Formula & Case & Functional & Remark & Energy cost of removal at the easiest site found, with any ligands abstracted from the surface [eV] \\
\hline
wurtzite ZnO(0001) surface, pre-fluorinated with 5.6 bridging F per nm², onto which 5.5 HF per nm² have been adsorbed & removal of one surface atom as ZnF2(g), 1.08 nm² surface cell & RPBE//r²SCAN+rVV10 & not checked against measurements; a rebuilt layer, which a real surface needn't reach; an upper bound; the polar slab has an unscreened field & 2.72 \\
Cl-substituted rutile SnO$_{2}$(110) (initially bare, 4.7 O/nm² replaced, 2 Cl per O) & removal of one surface atom as SnCl4(g), 1.29 nm² surface cell & rev-vdW-DF2//r²SCAN+rVV10 & not checked against measurements; an upper bound; sensitive to the slab's thickness & 3.39 \\
OH-terminated α-quartz SiO$_{2}$(0001) (9.7 geminal OH per nm²) after uptake of 5.6 HF per nm² & removal of one surface atom as SiF4(g), 1.44 nm² surface cell & rev-vdW-DF2//r²SCAN+rVV10 & not checked against measurements; an upper bound & 3.05 \\
Cl adsorbed on clean Al(111), coverage 10.9 nm⁻² & removal of one surface atom as AlCl(g), 0.83 nm² surface cell & RPBE//r²SCAN+rVV10 & not checked against measurements; a rebuilt layer, which a real surface needn't reach; an upper bound & 1.34 \\
N adsorbed on clean Cu(111), coverage 9.1 nm⁻² & removal of one surface atom as Cu(g), 0.66 nm² surface cell & RPBE//r²SCAN+rVV10 & not checked against measurements; a rebuilt layer, which a real surface needn't reach; an upper bound; r2SCAN+rVV10's magnetism here may be an artefact & 3.11 \\
initially bare TiN(100), after adsorbing 16.8 F per nm² & removal of one surface atom as TiF4(g), 0.71 nm² cell & r²SCAN+rVV10 & not checked against measurements; a rebuilt layer, which a real surface needn't reach; an upper bound; the slab may be too thin & 5.21 \\
initially bare amorphous InGaZnO4, after replacing 3.4 O per nm² by 2 Br each & removal of one surface atom as ZnBr2(g), 1.16 nm² cell & r²SCAN+rVV10 & not checked against measurements; a rebuilt layer, which a real surface needn't reach; an upper bound; one patch of a glass that a learned potential made & 2.74 \\
initially bare diamond(100), with symmetric dimers (2×1), after adsorbing 15.8 H per nm² & removal of one surface atom as CH2(g), 1.01 nm² cell & HSE06//r²SCAN+rVV10 & not checked against measurements; an upper bound; r2SCAN+rVV10's magnetism here may be an artefact & 10.32 \\